Computed values

| crystal | space group | case | method | remark | result |
|---|---|---|---|---|---|
| wurtzite InSb | P6_3mc, hexagonal | - | r2SCAN meta-GGA | - | computed E_LUMO − E_HOMO 0.056 eV |
| rhombohedral ScZn2BiO6 | R3, rhombohedral | - | HSE06 hybrid DFT | - | computed E_LUMO − E_HOMO 2.922 eV |
| monoclinic InGa4AlSb6 | Cm, monoclinic | neutral Sb vacancy (V_{Sb}) (site 2 of 4), 36-atom simulation cell | r2SCAN meta-GGA | - | computed E_LUMO − E_HOMO 0.000 eV |
| trigonal Cd2Hg2STe3 | P3m1, trigonal | neutral Cd vacancy (V_{Cd}) (next to 4 Te), 32-atom simulation cell | r2SCAN meta-GGA | - | computed E_LUMO − E_HOMO 0.000 eV |
| rhombohedral CdIn4As4Se | R3m, rhombohedral | S dopant on an As site (S_{As}) (site 1 of 4), 1/16 substitution | GGA-PBEsol | - | computed E_LUMO − E_HOMO 0.000 eV |
| monoclinic In2PSb | Pm, monoclinic | neutral In vacancy (V_{In}) (site 5 of 6), 24-atom simulation cell | r2SCAN meta-GGA | - | computed E_LUMO − E_HOMO 0.000 eV |
| HfGeO4 | I41/a | Ir substituting for Ge, 25% Ir | optB88-vdW | - | computed E_LUMO − E_HOMO 0.069 eV |
| trigonal Sc6WSb2 | P31m, trigonal | - | r2SCAN+D3(BJ)-ATM | - | computed E_LUMO − E_HOMO 0.000 eV |
| CaMgGa2 | Fm-3m | Mn substituting for Mg, 1 in 8 | SOGGA | doubtful: the moment doesn't fit the electron count, so bands are partly filled on this k-mesh | computed E_LUMO − E_HOMO 0.000 eV |
| monoclinic In3Ga3As4Sb2 | Pm, monoclinic | Te dopant on an As site (Te_{As}) (site 4 of 4), 1/8 substitution | r2SCAN+SOC | - | computed E_LUMO − E_HOMO 0.000 eV |
| Ga3B3NAs5 | P2 | neutral As vacancy (site 1 of 3), 24-atom cell | r2SCAN+rVV10 | - | computed E_LUMO − E_HOMO 0.000 eV |
| rhombohedral MnB2TiO6 | R-3, rhombohedral | neutral Ti vacancy (V_{Ti}), 40-atom simulation cell | HSE06 hybrid DFT | - | computed E_LUMO − E_HOMO 1.322 eV; total spin magnetic moment of the cell 16 Bohr magnetons; largest local magnetic moment (spin contribution) 3.864 Bohr magnetons |
| trigonal W2SSe3 | P3m1, trigonal | neutral W interstitial (W_{i}), 48-atom simulation cell | vdW-DF2 | - | computed E_LUMO − E_HOMO 0.000 eV |
| cubic Ga15NiSb16 | I-43m, cubic | - | HSE06 hybrid DFT | - | computed E_LUMO − E_HOMO 0.000 eV; largest local magnetic moment (spin contribution) 0.878 Bohr magnetons |
| argutite (GeO2) | - | Ir dopant on a Ge site (Ir_{Ge}), 1/16 substitution | HISS | - | computed E_LUMO − E_HOMO 2.903 eV; total spin magnetic moment of the cell 1 Bohr magnetons; largest local magnetic moment (spin contribution) 0.612 Bohr magnetons |
| monoclinic InNbO4 | - | Ni dopant on an In site (Ni_{In}), 1/4 substitution | r2SCAN meta-GGA | - | computed E_LUMO − E_HOMO 0.526 eV |